First-principles data

formula, symmetry, theory, dense-line contrast of the mask [%], mask's best-focus shift between two pitches [nm]
platinum bismuth selenide (Pt3Bi2Se2), I213, "Meep, on r2SCAN", 94.8, 8.3
V2Ru3Si, Cmmm, "Meep, on r2SCAN", 92.0, 10.9
Sc3MgNi4, R-3m, "Meep, on r2SCAN", 93.4, 13.2
barium gadolinium tungsten oxide (Ba2GdWO6), Fm-3m, "Meep, on r2SCAN", 100, 14.8
zinc ruthenium oxide (ZnRuO4), P2/c, "Meep, on r2SCAN with the gap of HSE06", 100, 9.6
AlFeCa2PO3, P4/nmm, "Meep, on r2SCAN", 100, 14.1
RuSbO4, I41md, "Meep, on r2SCAN with the gap of HSE06", 99.8, 15.8
titanium vanadium nitride (TiVN2), R-3m, "Meep, on r2SCAN", 97.7, 5.4
Co5Ir2, C2/m, "Meep, on r2SCAN", 94.1, 11.3
Sn, Fm-3m, "Meep, on r2SCAN+rVV10", 94.7, 20.1
intermetallic MnCo, R-3m, "Meep, on r2SCAN", 93.3, 13.4
intermetallic LiAu4In, C2/m, "Meep, on r2SCAN", 95.9, 9.3
Mn7InN2, P4/mmm, "Meep, on r2SCAN", 94.4, 8.7
Nd3Rh2Ge2, Pbcm, "Meep, on r2SCAN", 93.9, 8.5
Tb, Im-3m, "Meep, on r2SCAN", 94.9, 11.9
plutonium molybdenum carbide (Pu2Mo2C3), C2/m, "Meep, on r2SCAN", 95.1, 6.4
Ni2Ru, C2/m, "Meep, on r2SCAN", 93.3, 12.0
intermetallic FeCo4Ni4, I4/mmm, "Meep, on r2SCAN", 95.0, 9.3
intermetallic Tm5URu6, Immm, "Meep, on r2SCAN", 93.9, 8.3
Ti4CN2, Cmcm, "Meep, on r2SCAN", 95.6, 5.8
TiNiSi-type CoMnSi, -, "Meep, on r2SCAN", 96.7, 6.0
lanthanum cobalt aluminum carbide (La2Co2AlC), Immm, "Meep, on r2SCAN", 94.5, 8.7
terbium gold antimonide (TbAuSb2), P4/nmm, "Meep, on r2SCAN", 93.7, 9.3
yttrium scandium sulfide (YSc4S6), Cmcm, "Meep, on r2SCAN", 98.6, 6.3